germanium (100) surface in the 2×1 reconstruction with one hydrogen atom at each end of every dimer, etch step (*Ge)2(*GeH)Ge• + CH2F2(g) → (*Ge)2(*GeH)GeF + CH2F(g) (the dangling bond taking F from CH2F2), simulation cell of 1.28 nm²; r²SCAN+rVV10; Ge-F distance at the transition state (a bond that the reaction forms) 2.04 Å; fluorine–carbon separation in the transition state for the bond that breaks 1.79 angstrom; lower bound for the imaginary wavenumber at the transition state 626 1/cm